{"compound": "ordered W0.75Mo0.25O3", "space_group": "Pmm2, #25", "system": "-0.8% biaxial strain in the (001) plane", "method": "PBE", "distance from tungsten to the furthest atom in its first coordination sphere [Å]": 1.904, "relative change in the (001) interplanar spacing [%]": 1.010}